Calculated properties

| compound | symmetry | case | theory | remark | κ<sub>L</sub> along a in a single 100 nm grain [W/m-K] | phonon thermal conductivity in the b direction inside one 100 nm grain [W/m-K] | intragrain lattice thermal conductivity along c for a grain size of 100 nm [W/m-K] |
|---|---|---|---|---|---|---|---|
| NaBaP | P-62m | at 300 K | r²SCAN+rVV10 | - | 1.4 | 1.4 | 2.0 |
| Sr2AgCuO4 | P4/mmm | at 300 K | r2SCAN meta-GGA | metallic, and in good metals electrons carry most of the heat; the lattice part leaves out scattering by electrons, so may be too high | 4.1 | 4.1 | 3.6 |